DFT results

| formula | symmetry | method | result |
|---|---|---|---|
| C5H7BrO2 | P212121, no. 19 | r²SCAN with spin–orbit coupling | magnitude of the valence-band spin splitting 11 meV; valence-band spin-splitting strength αv 0.12 eV Å; conduction-electron spin splitting 0.00 meV |
| Fr2AgMoCl6 | Fm-3m | r²SCAN+U+rVV10 shifted to the HSE06 gap | refractive index extrapolated to infinite wavelength 1.96; ε_inf 3.86; real refractive index (589 nm) 2.04; Abbe value 16; energy at which direct absorption first reaches 1 per micrometre 3.52 eV; calculated absorption onset relative to the band gap 0.71 eV |
| YRuRhGa2 | I-4m2, no. 119 | r²SCAN | E_form -0.69 eV per atom |
| MgPd3H | Pm-3m, no. 221 | r²SCAN | interband imaginary permittivity ε″ at 0.5 eV 8.9; interband imaginary permittivity ε″ at 0.75 eV 12; interband imaginary permittivity ε″ at 1 eV 9.8; interband imaginary permittivity ε″ at 1.25 eV 20; interband imaginary permittivity ε″ at 1.5 eV 19; interband imaginary permittivity ε″ at 2 eV 21 |